r2SCAN+rVV10 predicts that a surface O atom (bonded to 3 Al; level with the surface's top heavy atom; one of 10 alike) of bare (1-102) surface of α-Al2O3 has a shortest O-Al bond distance of 1.77 Å and a max. O-Al bond distance of 1.93 Å.